crystal & symmetry & system & functional & work function φ [eV] \\
\hline
orthorhombic ScRh$_{6}$Ga$_{5}$ (0 1 0) surface & Cmmm & d$_{slab}$ = 12.8 Å & r2SCAN+SOC & 4.9 \\
orthorhombic Ag$_{5}$Sn (1 0 0) surface & Cmmm & d$_{slab}$ = 4.2 Å & EV93 & 3.5 \\